Calculated properties

the gas-phase dissociation HfHF2⁺ → HfF2 + H⁺
functional: ωB97M-V//ωB97X-D3(BJ)
remark: not checked against measurements; the spin-orbit correction may lower a closed shell slightly too much
dissociation energy at 0 K: 8.69 eV